DFT-PBEsol run on BaPt₄Si₄ in I4/m, (100)-oriented surface, 16.9 Å slab (remark: doubtful) finished: DOS within ~0.2 eV of EF = 0.321 states/eV per atom
WC run on BaPt₂InSn in P2₁/m, (010)-oriented surface, 7.0 Å slab finished: DOS within ~0.2 eV of EF = 0.560 states/eV per atom
AM05 run on Y₅NiAu₄ in P4/mmm, (101)-oriented surface, 10.3 Å slab finished: DOS within ~0.2 eV of EF = 0.707 states/eV per atom
r2SCAN+D3(BJ)-ATM run on Sc5Ru4In in P4/mmm finished: DOS within ~0.2 eV of EF = 0.539 states/eV per atom
DFT-PBEsol run on Au₂GeSb in Pmmn, (100)-oriented surface, 12.5 Å slab finished: DOS within ~0.2 eV of EF = 0.429 states/eV per atom
DFT (r2SCAN) run on Ir₂NiGe₄ in C2/m, (110)-oriented surface, 10.1 Å slab finished: DOS within ~0.2 eV of EF = 0.438 states/eV per atom
vdW-DF2 run on La₅Ag₃ in P4/mmm, (110)-oriented surface, 8.0 Å slab finished: DOS within ~0.2 eV of EF = 1.171 states/eV per atom
hybrid DFT (HSE06) run on InSnBi in F4̄3m, (110)-oriented surface, 12.9 Å slab finished: DOS within ~0.2 eV of EF = 0.307 states/eV per atom
hybrid DFT (HSE06) run on HfCoGe in Pnma, (100)-oriented surface, 6.4 Å slab finished: DOS within ~0.2 eV of EF = 0.391 states/eV per atom
vdW-DF3-opt1 run on Au₃CuIn, slab model of the (100) surface, thickness ≈ 8 Å, indices referred to the ordered cell finished: DOS within ~0.2 eV of EF = 0.358 states/eV per atom
r2SCAN+D3(BJ) run on Rh₅Zn₄Si in P4/mmm, (101)-oriented surface, 8.7 Å slab finished: DOS within ~0.2 eV of EF = 0.564 states/eV per atom
DFT-PBEsol run on TiTaWRu in P4mm, (110)-oriented surface, 8.9 Å slab finished: DOS within ~0.2 eV of EF = 0.875 states/eV per atom